First-principles data

| Formula | Space group | Theory | Remark | Result | measured |
|---|---|---|---|---|---|
| MgCdZn2Si2O8 | C2/m | MACE-MPA-0 (machine-learned potential) | - | Hill-averaged shear modulus GH 64.72 GPa; Young's modulus (Voigt–Reuss–Hill average) 171.7 GPa; maximum zone-centre vibrational frequency of the computational cell 779.5 1/cm; formation energy referenced to the Imma phases of MgZnSiO4 and CdZnSiO4 13.09 meV atom⁻¹; Poisson's ratio from the Hill-averaged bulk and shear moduli 0.327; aggregate compressional wave velocity VP 7.047 km s⁻¹ | - |
| ordered Sn0.5Ge0.5Se0.5Te0.5 | Cm | PET-OMat-S (machine-learned potential) | doubtful: the cell is unstable against strain in DFT | Hill-averaged shear modulus GH 14.09 GPa; Young's modulus (Voigt–Reuss–Hill average) 36.40 GPa; Poisson's ratio from the Hill-averaged bulk and shear moduli 0.291; aggregate compressional wave velocity VP 2.880 km s⁻¹; speed of sound (shear waves, polycrystal) 1.562 km s⁻¹; Debye temperature derived from elastic moduli 169.7 K | - |
| FeLa3O6 | R3 | DFT (PBEsol) | - | Hill-averaged shear modulus GH 35.81 GPa; Young's modulus (Voigt–Reuss–Hill average) 96.95 GPa; stiffness matrix element C11 221.6 GPa; stiffness matrix element C12 134.5 GPa | - |
| Sr3MgSe4 | Pm-3m | PET-OMAD-S (machine-learned potential) | - | Hill-averaged shear modulus GH 28.02 GPa; Young's modulus (Voigt–Reuss–Hill average) 69.93 GPa; maximum zone-centre vibrational frequency of the computational cell 172.7 1/cm; Poisson's ratio from the Hill-averaged bulk and shear moduli 0.248; aggregate compressional wave velocity VP 4.314 km s⁻¹; speed of sound (shear waves, polycrystal) 2.497 km s⁻¹ | - |
| HfVO4 | P21/c | PET-OMat-S (machine-learned potential) | - | Hill-averaged shear modulus GH 100.3 GPa; Young's modulus (Voigt–Reuss–Hill average) 259.9 GPa; maximum zone-centre vibrational frequency of the computational cell 766.0 1/cm; Poisson's ratio from the Hill-averaged bulk and shear moduli 0.295; aggregate compressional wave velocity VP 6.990 km s⁻¹; speed of sound (shear waves, polycrystal) 3.769 km s⁻¹ | - |
| Fe2Pt3Ni | P2/m | SevenNet-0 (machine-learned potential) | - | Hill-averaged shear modulus GH 50.98 GPa; Young's modulus (Voigt–Reuss–Hill average) 139.2 GPa; Poisson's ratio from the Hill-averaged bulk and shear moduli 0.365; aggregate compressional wave velocity VP 3.972 km s⁻¹; speed of sound (shear waves, polycrystal) 1.831 km s⁻¹; Debye temperature derived from elastic moduli 256.3 K | - |
| ordered In0.5Al1.5O3 | R3 | DFT (PBE) | - | Hill-averaged shear modulus GH 110.5 GPa; Young's modulus (Voigt–Reuss–Hill average) 280.7 GPa; stiffness matrix element C11 391.0 GPa; stiffness matrix element C12 153.6 GPa | - |
| HgZnSeTe | R3m | DFT (PBE) | doubtful | Hill-averaged shear modulus GH 14.72 GPa; Young's modulus (Voigt–Reuss–Hill average) 39.50 GPa; stiffness matrix element C11 59.94 GPa; stiffness matrix element C12 31.67 GPa; stiffness matrix element C13 28.65 GPa; stiffness matrix element C33 78.99 GPa | - |
| ordered Ba0.75Sr0.25Si2 | R32 | PET-MAD-S 1.6 (machine-learned potential) | - | Hill-averaged shear modulus GH 31.41 GPa; Young's modulus (Voigt–Reuss–Hill average) 78.88 GPa; maximum zone-centre vibrational frequency of the computational cell 361.7 1/cm; formation energy referenced to the P4332 phases of BaSi2 and SrSi2 1.469 meV atom⁻¹; Poisson's ratio from the Hill-averaged bulk and shear moduli 0.256; aggregate compressional wave velocity VP 4.866 km s⁻¹ | - |
| HfZr2N3 | P-3m1 | PET-OMat-S (machine-learned potential) | - | Hill-averaged shear modulus GH 131.8 GPa; Young's modulus (Voigt–Reuss–Hill average) 334.2 GPa; stiffness matrix element C11 407.4 GPa; stiffness matrix element C12 143.9 GPa; stiffness matrix element C13 172.0 GPa; stiffness matrix element C33 372.3 GPa | - |
| Al3P2As | C222 | GFN1-xTB (tight binding) | - | Hill-averaged shear modulus GH 35.15 GPa; Young's modulus (Voigt–Reuss–Hill average) 90.20 GPa | - |
| ordered InSb0.25As0.75 | P-43m | DFT (PBEsol) | doubtful: the k-mesh, or the interpolation on it, may be too coarse | Hill-averaged shear modulus GH 16.52 GPa; Young's modulus (Voigt–Reuss–Hill average) 44.77 GPa; Poisson's ratio from the Hill-averaged bulk and shear moduli 0.355; empirically predicted hardness HV 2.495 GPa; aggregate compressional wave velocity VP 3.619 km s⁻¹; speed of sound (shear waves, polycrystal) 1.716 km s⁻¹ | - |
| ZnO | F-43m | DFT (PBE) | - | Hill-averaged shear modulus GH 40.97 GPa; Young's modulus (Voigt–Reuss–Hill average) 111.2 GPa; stiffness matrix element C11 156.4 GPa; stiffness matrix element C12 115.4 GPa; stiffness matrix element C44 64.93 GPa; Poisson's ratio from the Hill-averaged bulk and shear moduli 0.356 | ZnO (P63mc): shear modulus = 45.5 GPa (298 K, isotropic average from single-crystal elastic constants), Young's modulus = 124 GPa (298 K); ZnO (wurtzite, P63mc): Poisson's ratio = 0.35 (Voigt average from measured single-crystal stiffnesses) |
| Ge5Si4C3 | Cm | MACE-MPA-0 (machine-learned potential) | - | Hill-averaged shear modulus GH 42.94 GPa; Young's modulus (Voigt–Reuss–Hill average) 113.0 GPa | - |
| Te5Se3 | I4/mmm | PET-OMAD-S (machine-learned potential) | - | Hill-averaged shear modulus GH 14.59 GPa; Young's modulus (Voigt–Reuss–Hill average) 40.62 GPa; maximum zone-centre vibrational frequency of the computational cell 151.8 1/cm; Poisson's ratio from the Hill-averaged bulk and shear moduli 0.392; aggregate compressional wave velocity VP 3.525 km s⁻¹; speed of sound (shear waves, polycrystal) 1.483 km s⁻¹ | - |
| ordered Sn0.25Si0.75C | P-43m | PET-MAD-S 1.6 (machine-learned potential) | - | Hill-averaged shear modulus GH 156.0 GPa; Young's modulus (Voigt–Reuss–Hill average) 367.9 GPa; maximum zone-centre vibrational frequency of the computational cell 828.9 1/cm; formation energy referenced to the F-43m phases of SnC and SiC 108.1 meV atom⁻¹; Poisson's ratio from the Hill-averaged bulk and shear moduli 0.179; empirically predicted hardness HV 23.55 GPa | - |
| Bi3Pt2Sb | R-3 | PET-MAD-S 1.6 (machine-learned potential) | - | Hill-averaged shear modulus GH 38.27 GPa; Young's modulus (Voigt–Reuss–Hill average) 101.1 GPa; stiffness matrix element C11 141.8 GPa; stiffness matrix element C12 68.84 GPa; stiffness matrix element C13 69.85 GPa; stiffness matrix element C33 145.4 GPa | - |
| GeSi3C3Sn | P3m1 | PET-OMAD-S (machine-learned potential) | - | Hill-averaged shear modulus GH 71.21 GPa; Young's modulus (Voigt–Reuss–Hill average) 182.3 GPa; stiffness matrix element C11 221.6 GPa; stiffness matrix element C12 86.17 GPa; stiffness matrix element C13 84.47 GPa; stiffness matrix element C33 302.6 GPa | - |
| ordered CrAs0.5Sb0.5 | Pmn21 | PET-OMat-S (machine-learned potential) | - | Hill-averaged shear modulus GH 45.79 GPa; Young's modulus (Voigt–Reuss–Hill average) 108.7 GPa; Poisson's ratio from the Hill-averaged bulk and shear moduli 0.186; aggregate compressional wave velocity VP 4.181 km s⁻¹; speed of sound (shear waves, polycrystal) 2.596 km s⁻¹; Debye temperature derived from elastic moduli 322.9 K | - |
| Sn3MgO4 | P-1 | MACE-MPA-0 (machine-learned potential) | - | Hill-averaged shear modulus GH 13.30 GPa; Young's modulus (Voigt–Reuss–Hill average) 35.00 GPa; maximum zone-centre vibrational frequency of the computational cell 507.7 1/cm; Poisson's ratio from the Hill-averaged bulk and shear moduli 0.316; aggregate compressional wave velocity VP 3.173 km s⁻¹; speed of sound (shear waves, polycrystal) 1.645 km s⁻¹ | - |
| Mg3Si2GeN6 | P31m | PET-OMAD-S (machine-learned potential) | - | Hill-averaged shear modulus GH 83.73 GPa; Young's modulus (Voigt–Reuss–Hill average) 211.6 GPa; maximum zone-centre vibrational frequency of the computational cell 1011 1/cm; formation energy referenced to the P3m1 phases of MgGeN2 and MgSiN2 -6.207 meV atom⁻¹ | - |
| ordered Sn0.25Si0.5Ge0.25O2 | P1 | DFT (PBEsol) | - | Hill-averaged shear modulus GH 21.28 GPa; Young's modulus (Voigt–Reuss–Hill average) 40.68 GPa; maximum zone-centre vibrational frequency of the computational cell 1127 1/cm; formation energy referenced to the C2 phases of SnSi3O8 and SnGe3O8 2.791 meV atom⁻¹ | - |
| PbKCsO3 | P21/m | SevenNet-0 (machine-learned potential) | - | Hill-averaged shear modulus GH 10.77 GPa; Young's modulus (Voigt–Reuss–Hill average) 28.88 GPa; maximum zone-centre vibrational frequency of the computational cell 545.0 1/cm; Poisson's ratio from the Hill-averaged bulk and shear moduli 0.341; aggregate compressional wave velocity VP 2.872 km s⁻¹; speed of sound (shear waves, polycrystal) 1.412 km s⁻¹ | - |
| SnSi5C6 | P3m1 | PET-MAD-S 1.6 (machine-learned potential) | - | Hill-averaged shear modulus GH 150.7 GPa; Young's modulus (Voigt–Reuss–Hill average) 359.8 GPa; stiffness matrix element C11 414.1 GPa; stiffness matrix element C12 105.0 GPa; stiffness matrix element C13 61.05 GPa; stiffness matrix element C33 479.1 GPa | - |